Relaxed structures from a DFT study of cleavage through a sheet of Ge on Si sites in the (001) plane of MoSi2 (I4/mmm); C11b structure, 2.44 Ge per nm² or 1 per 4 primitive cells of the plane, neutral cell, cut between atomic planes 1.33 Å apart, with Si outermost on both sides

They can include metastable forms, forms that only their symmetry keeps from distorting, and reference structures, such as a clean host or a free molecule. Many lattices were held, and may come from another functional. Learned potentials proposed many of the starting structures, and made any amorphous part.

A slab (1 Ge, 12 Mo and 23 Si atoms), relaxed in r2SCAN with the first 12 atoms held:
36
Lattice="6.4041 0 0 0 6.4041 0 0 0 22.9" pbc="T T F"
Si 1.602 1.601 10.159
Si 4.804 1.601 10.159
Si 1.602 4.803 10.159
Si 4.804 4.803 10.159
Mo 0.001 0 11.446
Mo 3.203 0 11.446
Mo 0.001 3.202 11.446
Mo 3.203 3.202 11.446
Si 1.602 1.601 12.734
Si 4.804 1.601 12.734
Si 1.602 4.803 12.734
Si 4.804 4.803 12.734
Si 0.001 0 6.371
Si 3.203 0 6.361
Si 0.001 3.202 6.361
Si 3.203 3.202 6.368
Mo 1.602 1.6 7.569
Mo 4.804 1.6 7.569
Mo 1.602 4.803 7.569
Mo 4.804 4.803 7.569
Si 3.203 0 8.849
Si 0.001 3.202 8.849
Si 0.001 0 8.855
Si 3.203 3.202 8.855
Si 3.203 0 14.023
Si 0.001 3.202 14.023
Si 0.001 0 14.062
Si 3.203 3.202 14.097
Mo 1.595 1.593 15.317
Mo 4.812 1.593 15.317
Mo 1.595 4.81 15.317
Mo 4.812 4.81 15.317
Si 3.203 0 16.455
Si 0.001 3.202 16.455
Si 0.001 0 16.577
Ge 3.203 3.202 16.854

A periodic cell of the crystal with a sheet of the guest (1 Ge, 12 Mo and 23 Si atoms), relaxed in r2SCAN with its height free:
36
Lattice="6.4041 0 0 0 6.4041 0 -1.601 -1.601 11.7505" pbc="T T T"
Si 0.017 0.017 0.682
Si 3.185 0.017 0.682
Si 0.017 3.185 0.682
Si 3.185 3.185 0.682
Mo 1.601 1.601 1.967
Mo 4.803 1.601 1.959
Mo 1.601 4.803 1.959
Mo 4.803 4.803 1.982
Si -0.002 -0.002 3.254
Si 3.205 -0.002 3.255
Si -0.002 3.205 3.255
Si 3.205 3.205 3.254
Si 1.601 1.601 4.588
Si 4.803 1.601 4.587
Si 1.601 4.803 4.587
Si 4.803 4.803 4.588
Mo 0 0 5.872
Mo 3.202 0 5.873
Mo 0 3.202 5.873
Mo 3.202 3.202 5.873
Si 1.599 1.599 7.162
Si 4.805 1.599 7.162
Si 1.599 4.805 7.162
Si 4.805 4.805 7.162
Si 0 0 8.492
Si 3.202 0 8.499
Si 0 3.202 8.499
Si 3.202 3.202 8.48
Mo 1.592 1.592 9.781
Mo 4.813 1.592 9.781
Mo 1.592 4.813 9.781
Mo 4.813 4.813 9.781
Si 0 0 11.071
Si 3.202 0 11.075
Si 0 3.202 11.075
Ge 3.202 3.202 11.094
